First-principles data

## Ag diffusion along the coincidence interface of Cu(111) with two sheets of graphene, matched at 12:13 surface cells, rotated by 16.1°, graphene strained by -1.5% and -1.5%
rev-vdW-DF2 results
remark: the same calculation in r2SCAN missed its lab check; an idealized interface
migration barrier of the pair of substitutional Ag and a vacancy on Cu sites (along [-101]): 0.65 eV
migration barrier of the pair of substitutional Ag and a vacancy on Cu sites (along [1-21]): 0.65 eV
migration barrier of the Ag interstitial or interstitialcy (along [-101]): 0.67 eV
migration barrier of the Ag interstitial or interstitialcy (along [1-21]): 0.67 eV